Compound & System & Theory & Remark & E$_{FS}$ − E(site⁰) − E(H$_{2}$O, gas) [eV] \\
\hline
near-interfacial oxygen vacancy in the GeO$_{2}$/Ge(001) system & 1.9 Å into the amorphous GeO2 from interface 1, total charge 0, reaction: Ge-Ge + H2O → Ge-OH + H-Ge & r2SCAN+rVV10 & one path at one site in one model; may include a change elsewhere in the stack; the products have a lower arrangement; not checked against measurements & 0.08 \\